DFT results

[DFT (r2SCAN)] InGaZnO4 [P2/m, no. 10], F–F defect pair (F_i–F_i), Ga and Zn ordered in rows, charge -2, on the O site with 2 Ga at 1.90 Å and 2 Zn at 1.99 to 2.34 Å: atoms-in-molecules (AIM) charge of one oxygen atom 3.1 Å from the defect's center = -1.31 e, mean QTAIM charge q(O) of 2 atoms 3.3 Å from the centre of the defect = -1.31 e, atoms-in-molecules (AIM) charge of one oxygen atom 3.4 Å from the defect's center = -1.30 e, mean QTAIM charge q(O) of 2 atoms 3.5 Å from the centre of the defect = -1.31 e, atoms-in-molecules (AIM) charge of one oxygen atom 3.6 Å from the defect's center = -1.30 e, atoms-in-molecules (AIM) charge of one zinc atom 3.6 Å from the defect's center = 1.37 e
[optB88-vdW//r²SCAN+rVV10] a-SiO2 with a surface OH coverage of 4.1 per nm², reaction O-H* + Hf(NMe2)4 → O-Hf(NMe2)3* + HNMe2 (Hf(NMe2)4 = tetrakis(dimethylamido)hafnium) at a full inhibitor layer of butyl(dimethylamino)dimethylsilane (bound by SiMe2(nBu)(NMe2) + H* → SiC6H15* + C2H7N; 2.1 per nm²), 1.45 nm² cell (remark: not checked against measurements; from a constrained structure, not a true saddle; one patch of a glass that a learned potential made; the slab has a lower form; the true top may be higher): saddle-point energy relative to the isolated reactants = -0.07 eV, energy barrier with respect to the adsorbed state = 1.10 eV
[PBEsol ΔSCF on r²SCAN+rVV10 geometries] hydroxylated monoclinic HfO2(-111), with 2.3 terminal OH and 2.3 bridging OH per nm², surface Hf atom (bonded to 6 O, and to Cl of the adsorbate; 1.6 Å below the adsorbate-free surface's top heavy atom) beside intact adsorbed MoO2Cl2, coverage 0.76 per nm² (remark: its lab check passed, but had no case like this; less sure for a transition metal in a compound): Hf 4f7/2 binding energy shift relative to the substrate peak = 0.16 eV
[transition-state theory on optB88-vdW//r²SCAN+rVV10] bare Ru(0001) slab, reaction HfCp(OMe)3 → Hf(C5H5)(OMe)2* + OMe* (HfCp(OMe)3 = (cyclopentadienyl)trimethoxohafnium) at a full inhibitor layer of acetic acid (bound by AcOH → C2H3O2* + ½ H2; 7.6 per nm²), 1.57 nm² cell, gas at 10 Pa (remark: not checked against measurements; from a constrained structure, not a true saddle; the inhibitors move aside, over an unknown barrier; with estimated vibrations): Arrhenius activation energy of the surface reaction starting from the adsorbed state at 250 °C = 4.32 eV, base-10 logarithm of the unimolecular rate constant from the adsorbed state in s⁻¹ at 250 °C = -32.6, lg of the reactive collision probability at the surface at 250 °C = -45.4